SOGGA predicts that trigonal ScIn2N3 (P-3m1, no. 164) (under biaxial strain of -1.5% in the (0001) plane, other dimensions fixed) has an E(ε) − E(0) of 8.890 meV per atom and a direction-averaged in-plane stress σip (positive for tension) of -7.835 GPa.